Calculated properties

Within rSCAN, antiperovskite Cr₃PtN (NM calculation) (remark: doubtful: it includes the strain energy of another functional's geometry) is found to have a ΔE vs. ferromagnetic start of 150.2 meV per Cr atom. Within PBE, cadmium chromium sulfide thiospinel (spins antiparallel between neighbouring (001) planes) (remark: doubtful: it includes the strain energy of another functional's geometry) is found to have a ΔE vs. ferromagnetic start of 48.54 meV per Cr atom. Within PBE, Cr2CN (space group R-3m) (no spin) (remark: doubtful) is found to have a ΔE vs. ferromagnetic start of 134.4 meV per Cr atom. LaCrO3 (space group Pnma) (no spin) was studied in r²SCAN+rVV10 (remark: doubtful: it includes the strain energy of another functional's geometry), where its ΔE vs. ferromagnetic start equals 1947 meV per Cr atom. NiAs-type CrSb (space group P63/mmc) (no spin) was studied in LDA (remark: doubtful: it includes the strain energy of another functional's geometry), where its ΔE vs. ferromagnetic start equals 80.00 meV per Cr atom. LiCrSi2O6 (space group C2/c) (no spin) was studied in PBE, where its ΔE vs. ferromagnetic start equals 1639 meV per Cr atom. chromium(III) fluoride (space group R-3c, No. 167) (NM calculation) was studied in HSE06 (remark: doubtful: it includes the strain energy of another functional's geometry), where its ΔE vs. ferromagnetic start equals 3864 meV per Cr atom. alpha-cesium chromium trichloride (space group P6₃/mmc, No. 194) (NM calculation) was studied in PBEsol (remark: doubtful: it includes the strain energy of another functional's geometry), where its ΔE vs. ferromagnetic start equals 1132 meV per Cr atom.